{"formula": "Ca2Ir2Ni", "sg": "Immm", "xc": "r2SCAN+rVV10", "remark": "doubtful: it includes the strain energy of another functional's geometry", "formation energy [eV atom⁻¹]": -0.38}
{"formula": "KO4Rb2Tc", "sg": "I-4", "xc": "HSE", "calculated minimum direct band gap [eV]": 2.637}